{"compound": "sulphur", "space_group": "No. 152", "method": "r2SCAN+D3(BJ)-ATM", "m_h* (harmonic average over directions) [m_e]": 0.897, "G_VRH [GPa]": 8.24, "Young's modulus (Voigt–Reuss–Hill average) [GPa]": 21.09, "elastic tensor component C11 [GPa]": 13.26, "elastic tensor component C12 [GPa]": 5.29, "lab value": "S (Fddd): Young's modulus = 19.5 GPa; S (amorphous, glassy): shear modulus = 2.1 GPa (273 K)"}